Computed values

Within DFT (PBE), wurtzite InP (uniaxial strain ∥ [1-100]: +0.8%) is found to have a lowest optical phonon at the zone centre (negative if imaginary) of 46.72 cm⁻¹.
Within r2SCAN meta-GGA, zirconium platinum germanide (ZrPtGe) (F-43m) is found to have a lowest optical phonon at the zone centre (negative if imaginary) of 173.9 cm⁻¹.
anatase HfO2 (I41/amd) was studied in DFT-LDA, where its lowest optical phonon at the zone centre (negative if imaginary) equals 118.5 cm⁻¹.
rhombohedral KNbO3 (uniaxial strain ∥ [0001]: +1%) was studied in DFT (PBE), where its lowest optical phonon at the zone centre (negative if imaginary) equals 168.7 cm⁻¹ and its mean electronic relative permittivity equals 5.048. Experiment gives unstrained KNbO3 (Amm2) an electronic permittivity of 4.5 (single crystal, at 1060 nm, square of refractive index at 1.06 um).